{"compound": "TaNb2W3", "space_group": "P4/mmm", "system": "(110) slab, d_slab = 9.1 Å", "method": "PET-OMat-S (machine-learned potential)", "surface energy [J/m²]": 2.73}
{"compound": "Ag2Cu7", "space_group": "I4/mmm", "system": "(101) slab, d_slab = 10.9 Å", "method": "vdW-DF3-opt1", "remark": "doubtful: it includes the strain energy of another functional's geometry", "surface energy [J/m²]": 1.65}
{"compound": "Sr6GeN2", "space_group": "C2/m", "system": "(010) surface, 7.9 Å film", "method": "HSE", "remark": "doubtful: it includes the strain energy of another functional's geometry", "surface energy [J/m²]": 0.43}
{"compound": "Pt5Cu7", "space_group": "C2/m", "system": "(010) slab, d_slab = 8.1 Å", "method": "r²SCAN", "surface energy [J/m²]": 1.80}
{"compound": "SrIrO4", "space_group": "C2/c", "system": "(001) slab, d_slab = 7.6 Å", "method": "r²SCAN", "surface energy [J/m²]": 0.61}
{"compound": "Cd3ZnS3Se", "space_group": "Cm", "system": "(010) surface, 10.2 Å film", "method": "optB88-vdW", "remark": "doubtful: it includes the strain energy of another functional's geometry", "surface energy [J/m²]": 0.45}
{"compound": "L12 Mn3Sb", "space_group": "Pm-3m", "system": "(111) surface, 4.3 Å film", "method": "r²SCAN+rVV10", "surface energy [J/m²]": 1.11}
{"compound": "CsRb4Br5", "space_group": "I4/mmm", "system": "(110) slab, d_slab = 13.9 Å", "method": "optB88-vdW", "remark": "doubtful: it includes the strain energy of another functional's geometry", "surface energy [J/m²]": 0.18}
{"compound": "VCoNi2Si5", "space_group": "Imm2", "system": "(010) surface, 3.8 Å film", "method": "GGA-PBEsol", "surface energy [J/m²]": 1.88}
{"compound": "Ca2ScCu9", "space_group": "C2/m", "system": "(100) slab, d_slab = 4.1 Å", "method": "GGA-PBEsol", "surface energy [J/m²]": 1.19}
{"compound": "Ca3HfZr2N6", "space_group": "C2/m", "system": "(100) slab, d_slab = 14.1 Å", "method": "PET-OMat-S (machine-learned potential)", "surface energy [J/m²]": 0.92}
{"compound": "Hf3CuC", "space_group": "Cmcm", "system": "(110) slab, d_slab = 9.5 Å", "method": "r²SCAN", "surface energy [J/m²]": 2.45}
{"compound": "Hf3WC4", "space_group": "C2/m", "system": "(010) slab, d_slab = 6.4 Å", "method": "HSE", "remark": "doubtful: it includes the strain energy of another functional's geometry", "surface energy [J/m²]": 3.37}
{"compound": "IrAl3", "space_group": "P6_3/mmc", "system": "(0001) slab, d_slab = 11.6 Å", "method": "PET-OMat-S (machine-learned potential)", "surface energy [J/m²]": 1.21}
{"compound": "NaLiZnO2", "space_group": "C2/m", "system": "(100) slab, d_slab = 5.3 Å", "method": "MACE-MPA-0+D3(BJ) (machine-learned potential)", "surface energy [J/m²]": 0.84}
{"compound": "Ta2AuAl", "space_group": "P4mm", "system": "(110) slab, d_slab = 4.0 Å", "method": "WC", "remark": "doubtful: it includes the strain energy of another functional's geometry", "surface energy [J/m²]": 2.18}